Calculations on the (031) facet of Y3Pd (space group Pnma) with r2SCAN yield a surface energy σ of 1.07 J m⁻².
With r2SCAN, we obtain for the (100) facet of HfTaC2 (space group I4_1/amd) a surface energy σ of 1.72 J m⁻².
Calculations on the (213) surface of Gd4Cu2O (space group I4/mmm) with r2SCAN yield a surface energy σ of 1.00 J m⁻².
Calculations on the (112) surface of Ti4Ru3Pt (space group Pmmm) with r2SCAN yield a surface energy σ of 2.14 J m⁻².
Calculations on the (01-12) facet of LiYO2 (space group R-3m) with r2SCAN yield a surface energy σ of 0.76 J m⁻².
Calculations on the (100) facet of CuHgCdTe3 (space group C2/m) with r2SCAN+rVV10 yield a surface energy σ of 0.28 J m⁻².
With r2SCAN+rVV10, we obtain for the (001) facet of Ti(CN2)2 (space group Pbcn) a surface energy σ of 0.53 J m⁻².
Calculations on the (100) facet of Zr4As3 (space group I-43d) with r2SCAN yield a surface energy σ of 1.36 J m⁻².
Calculations on the (10-11) facet of TlGe52Bi (space group R3m) with r2SCAN yield a surface energy σ of 1.02 J m⁻².
With r2SCAN, we obtain for the (102) facet of CeZr2N4 (space group Pnma) a surface energy σ of 1.43 J m⁻².
Calculations on the (110) facet of LiIr4Bi12 (space group Im-3) (differently terminated) with r2SCAN+rVV10 yield a surface energy σ of 0.95 J m⁻².
Calculations on the (210) facet of MgIr3Ge2 (space group Pnma) with r2SCAN yield a surface energy σ of 1.42 J m⁻².